Computed values

When a surface Ru atom (bonded to 9 Ru, and to Cl of the adsorbate; 1.2 Å below the adsorbate-free surface's top heavy atom) beside intact adsorbed AlMe2Cl on O-precovered Ru(0001) (0.25 ML, hcp sites, 2×2) (coverage = 0.99/nm2) is calculated with r²SCAN ΔSCF on r²SCAN+rVV10 geometries (remark: its lab check passed, but had no case like this), the Ru 3d5/2 binding energy (referenced to the Fermi level, calibrated to one measured line) is 279.67 eV, the XPS chemical shift of Ru 3d5/2 from the substrate component is -0.32 eV, the Ru 3d5/2 XPS shift due to initial-state effects, measured from the substrate's own peak is -0.29 eV and the screening component of the substrate-referenced ruthenium 3d5/2 binding-energy shift is -0.03 eV.
We ran PBEsol ΔSCF on r²SCAN+rVV10 geometries on a surface Ru atom (bonded to 6 Al and 4 Ru, and to 2 C of the adsorbate; 0.2 Å above the adsorbate-free surface's top heavy atom; one of 2 alike) beside intact adsorbed pyridine on bare, unpassivated (110) RuAl (coverage = 1.00/nm2) (remark: its lab check passed, but had no case like this; its calibration, in a metal, may not carry over) and found that its Ru 3d5/2 binding energy (referenced to the Fermi level, calibrated to one measured line) is 278.93 eV.